{"compound": "LaAgGa2", "space_group": "Cmcm", "method": "DFT-PBEsol", "transverse speed of sound in a polycrystal [km/s]": 2.378, "elastic Debye temperature [K]": 287.2}
{"compound": "HfZr3SiC2", "space_group": "Cmcm", "method": "DFT-r2SCAN", "transverse speed of sound in a polycrystal [km/s]": 3.761, "elastic Debye temperature [K]": 493.1}